Simulation summary

Ta2Sn2S7Se [#156], phosphorus on the sulfur site (site 1 of 7), 1/28 substitution / optPBE-vdW / near-Fermi-level density of states (DOS, window half-width ≈ 0.4 eV) 0.355 states/eV per atom
Ni6Ga2N [#225] / DFT-PBEsol / calculated band gap E_g 0.00 eV
Zr3SiN [#63] / DFT-PBEsol / near-Fermi-level density of states (DOS, window half-width ≈ 0.2 eV) 0.460 states/eV per atom / G_Hill 101.4 GPa / polycrystalline Young's modulus (Hill) 254.6 GPa / ν (Hill average) 0.256 / longitudinal acoustic velocity (polycrystalline average) 6.906 km/s / transverse sound velocity v_t of the polycrystalline aggregate 3.958 km/s
YAg7Al5 [#5] / DFT-PBEsol / near-Fermi-level density of states (DOS, window half-width ≈ 0.4 eV) 0.294 states/eV per atom
Nb2WSi6 [#21] / DFT-PBEsol / bulk modulus B 202 GPa
TaAu2Cu [#99], (110) surface plane, 6.1 Å thick / DFT-r2SCAN / ⟨d_NN⟩ 2.679 angstrom / film thickness measured between the outermost atomic centers 4.331 angstrom / minimum distance between any two atoms 2.599 angstrom
La9In3C2 [#164], neutral missing lanthanum atom (14-fold site), 28-atom cell, μ_i = μ_i(pure element) / DFT-PBEsol / energy of formation 2.34 eV
Ti2MnPt2PdAl2 [#115], neutral antisite aluminum on the titanium sublattice, supercell of 32 atoms / DFT-r2SCAN / near-Fermi-level density of states (DOS, window half-width ≈ 0.4 eV) 0.467 states/eV per atom
CaIr2B2 [#70], (010) surface plane, 9.2 Å thick / DFT-HSE06 / WF 4.50 eV
Sc2HfZn6 [P6/mmm], (10-10) surface, 6.4 Å film / DFT-HSE06 (remark: doubtful: it includes the strain energy of another functional's geometry) / E_surf 1.54 J/m^2
PtPdV6Si2Ge2 [#6] / DFT-r2SCAN / formation energy per atom -0.37 eV per atom
NaCdPS4 [#82], (100) surface plane, 12.8 Å thick / DFT-PBEsol / E_surf 0.19 J/m^2
PbSnSSe [#8], (010) surface plane, 8.5 Å thick / DFT-HSE06 / ⟨d_NN⟩ 2.670 angstrom / film thickness measured between the outermost atomic centers 6.752 angstrom / minimum distance between any two atoms 2.488 angstrom
La2FeZnO6 [R-3], Sr substituting for La, 1 in 8 / r²SCAN+rVV10 / total spin magnetic moment of the cell 14.99 Bohr magnetons / maximum atom-resolved spin moment 3.285 Bohr magnetons
YbP [Fm-3m], neutral P interstitial, 32-atom cell / DFT-PBEsol / near-Fermi-level density of states (DOS, window half-width ≈ 0.4 eV) 4.989 states/eV per atom
Cs2TlSb [#44], (100) surface plane, 9.2 Å thick / HISS+SOC / calculated band gap E_g 1.06 eV
γ-Ni2SiO4, niobium on the nickel site, 1/8 substitution / vdW-DF (remark: doubtful: it includes the strain energy of another functional's geometry) / substitution energy -2.03 eV
VPt2SSe5, neutral missing selenium atom (site 5 of 5) in a sheet, 27-atom cell, μ_i = μ_i(pure element) / GAM (remark: doubtful: it includes the strain energy of another functional's geometry) / energy of formation 0.11 eV
NaCl-type ScAs, (001) surface plane, 10.8 Å thick / r²SCAN+SOC / WF 4.29 eV
Mg2LaZn2 [I4/mmm] / rMS-RPBEl / near-Fermi-level density of states (DOS, window half-width ≈ 0.2 eV) 0.833 states/eV per atom
Co3NiSe2S6 [#12] / rVV10 / formation energy per atom -0.39 eV per atom
Ge2SiN4 [#122], aluminum on the germanium site, with 25% aluminum / DFT-r2SCAN / total spin magnetic moment of the cell 1 Bohr magnetons / maximum atom-resolved spin moment 0.111 Bohr magnetons
wurtzite GaN [P63mc], Ni substituting for Ga, 1 in 18 / DFT (LDA) (remark: doubtful: it includes the strain energy of another functional's geometry) / substitution energy 3.62 eV
W3Cr2N5 [#187], vanadium on the tungsten site (site 2 of 2), 1/12 substitution / DFT-r2SCAN / length of lattice vector a 2.800 angstrom / c 13.71 angstrom / average distance from the dopant site to its 6 nearest neighbors 2.153 angstrom / lattice volume change on a per-atom basis -0.803 %